DFT results

According to PBE, LuO₈Ta₂Y (P2, No. 3) has a density of 8.364 g/cm³, a mean distance to the nearest neighbour of 1.986 Å, a lattice constant a of 5.100 Å, a lattice constant c of 5.283 Å, a β of the conventional cell of 95.64 ° and a mean distance from Lu to its 8 nearest neighbours of 2.382 Å.